First-principles data

a layer of atomic F on the Si-terminated C49-TiSi2(021) surface, axes a < c < b, 4.9 F atoms/nm² by BEEF-vdW on rescaled rev-vdW-DF2 geometries (remark: the same calculation in rev-vdW-DF2 missed its lab check on pure metals; the real surface would probably be partly covered by its own adatoms) -> mean adsorption energy per adsorbed F atom with respect to gaseous HF minus 0.5 H2, negative = exothermic -1.26 eV
a layer of atomic F on the Co/Si-terminated CoSi2(110) surface, 4.9 F atoms/nm² by BEEF-vdW on rescaled rev-vdW-DF2 geometries (remark: the same calculation in rev-vdW-DF2 missed its lab check on pure metals) -> mean adsorption energy per adsorbed F atom with respect to gaseous HF minus 0.5 H2, negative = exothermic -1.05 eV